Computed values

r2SCAN+rVV10 predicts that monoclinic Co2Al9 (011) grown on cubic Au (110), fit 4 has a work of separation W_sep of 3.10 J/m², a shortest film–substrate distance of 2.42 Å and a work function of Co2Al9 minus that of Au of -0.905 eV.